compound; symmetry; functional; bulk modulus B [GPa]
Mg4Hf4SbAs3; Amm2; PBEsol; 83
Sc3LuGe4; Cm, No. 8; PET-OMat-S (machine-learned potential); 88